ordered Ta0.75Nb0.25Pt2 [Immm] by PET-OMat-S (machine-learned potential) (remark: doubtful: the cell and its end members may not have kept one structure) -> energy of mixing from TaPt2 and NbPt2 in the I4/mmm structure -0.904 meV/atom